Calculated properties

Q: What does r2SCAN give for Rh3B2 [R-3c]?
A: The modulus of elasticity in shear is 56 GPa and the modulus of elasticity is 157 GPa.

Q: What does r2SCAN give for RbDyP2O7 [P21/c]?
A: The average volume per atom is 16.2 A^3/atom.

Q: What does r2SCAN give for BaPb3Dy2Ta2O12 [P21]?
A: The modulus of elasticity in shear is 59 GPa and the modulus of elasticity is 152 GPa.

Task: estimate the r2SCAN result for W5IrC4 [P-6m2].
Answer: bulk modulus B 384 GPa

Q: What does a fit to the RPA's screening (on r²SCAN's bands) give for Mg3Ga3N5 [P2/m]?
A: The reciprocal screening length is 1.34 Å⁻¹.

Task: estimate the r2SCAN result for thortveitite (Sc2Si2O7) [C2/m].
Answer: bulk modulus B 173 GPa

Task: estimate the Meep, on r²SCAN result for BaOs2P2 [I4/mmm].
Answer: WGP extinction ratio at 248 nm 29.1 dB and wire-grid polarizer transmittance at 248 nm 46 %

Q: What does r²SCAN+U give for alpha-VO(SO4) [P4/n]?
A: The bulk modulus B is 56 GPa.

Task: estimate the phonons alone in r²SCAN, at 300 K result for MgCoGa4 [Pmma] (spin-orbit: if heavy).
Answer: phonon-limited electrical resistivity at room temperature (r2SCAN, including any spin-orbit correction) 18.56 μΩ-cm and electron MFP at room temperature (r²SCAN, incl. SOC correction if any) 12.8 nm

Task: estimate the HSE06 result for MgZn2O3 [Cmc21].
Answer: E_f -1.94 eV per atom

Task: estimate the r2SCAN result for Mg3N2 [Pbcn] (temperature: 300).
Answer: phonon thermal conductivity κ_ph in the direction where it is highest, from the Boltzmann equation with r2SCAN at room temperature 10.68 W/m-K, κ_L (avg., isotopically pure, 300 K, r2SCAN-BTE) 10.66 W/m-K, Γ_4ph/Γ_total of heat-carrying phonons at room temperature (r2SCAN, BTE) 2.7 %, cutoff MFP giving half of the total lattice thermal conductivity at room temperature by the BTE with the r2SCAN meta-GGA 33.7 nm, BTE-calculated LTC along the a axis at room temperature using r2SCAN 9.88 W/m-K and b-axis κ_l at room temperature obtained by solving the BTE with the r²SCAN functional 10.68 W/m-K

Task: estimate the r2SCAN result for Ac2Ge2O7 [P-1] (temperature: 300).
Answer: Γ_4ph/Γ_total of heat-carrying phonons at room temperature (r2SCAN, BTE) 12.5 % and cutoff MFP giving half of the total lattice thermal conductivity at room temperature by the BTE with the r2SCAN meta-GGA 10.0 nm